Computed values

1. Tl2Cr2TeS6 [No. 12]: r²SCAN EFG Vzz (Tl) -12.1 ×10²¹ V/m², Tl-site field-gradient asymmetry parameter 0.06, EFG Vzz (Cr) 0.32 ×10²¹ V/m², Cr-site field-gradient asymmetry parameter 0.13, Cr quadrupolar coupling constant CQ (absolute value) 1.14 MHz, highest ν_NQR(Cr) 0.574 MHz
2. YbHgF4 [No. 123]: r²SCAN EFG Vzz (F) -0.86 ×10²¹ V/m², F-site field-gradient asymmetry parameter 0.02